DFT results

Rh2Pt5 [C2/m], +2% uniaxial strain along [100], other dimensions held by r²SCAN => computed band gap 0.00 eV
NbVPd₆ [P6̄m2, #187] by r²SCAN => elastic stiffness c13 134.7 GPa, elastic stiffness c33 333.7 GPa, elastic stiffness c44 50.17 GPa, maximum site-projected spin moment 1.921 μ_B, Poisson's ratio (Hill) 0.337, longitudinal sound speed in the polycrystalline material 5.223 km/s
Nb₂Re₂S₇Te [Pm, #6] by vdW-DF3-opt1 => direction-averaged hole mass m_h (harmonic mean) 1.079 m0
SrGe₂Te₃ [P3̄m1, #164] by OFR2 => ΔH_f -0.57 eV/atom
KHBr2 [I4/mcm] by PBEsol => average volume per atom 27.1 Å³/atom
CaYCo₂Ga [Imm2, #44] by r²SCAN => bulk modulus K 86 GPa
Cu4PdSn [C2] by HSE06 => ΔH_f -0.19 eV/atom
ScPd2Ga4 [R-3m] by PBEsol => near-Fermi-level density of states (DOS, window half-width ≈ 0.2 eV) 0.331 states/eV per atom
Ti2MnAu9 [P4/mmm] by r²SCAN => near-Fermi-level density of states (DOS, window half-width ≈ 0.4 eV) 0.704 states/eV per atom, spin polarization near E_F 23.38 %, maximum site-projected spin moment 4.494 μ_B
PtPd3Ge2Si2 [P4mm] by PBEsol => computed band gap 0.00 eV
Ba₂Mg₆In [P3̄m1, #164] by HISS => average volume per atom 30.7 Å³/atom
TaMo₃Se₆Te₂ [Cm, #8], ε_[100] = -1%, uniaxial by rVV10 => near-Fermi-level density of states (DOS, window half-width ≈ 0.4 eV) 0.407 states/eV per atom, strain energy 0.333 meV atom⁻¹, axial stress under uniaxial loading (tensile positive) -0.512 GPa